Calculated properties

formula; space group; case; functional; calculated E_gap [eV]; experimental value
rocksalt aluminum nitride; -; -; r2SCAN; 5.56; AlN (2H wurtzite, P63mc): band gap = 6.3 eV (direct)
InCdGaF₆; P312; biaxial ε_∥ = +3.6%, (0001) plane; PBE0+SOC; 4.20; -
Li₂H₄O₂BrI; Pmm2; uniaxially strained by +1% along [001]; HSE06; 4.88; -
Mg₃AuAl₃Si₂; P6̄2m; -; rVV10; 0.00; -
CoSn₂I₆; C2/m; -; PBEsol; 0.00; -
Sn₂Te₃; P3̄m1; -; HSE06; 0.00; -
BaPb₂F₆; Immm; -; HISS+SOC; 6.00; -
GaPSSe₃; P1; -; HSE06; 2.60; -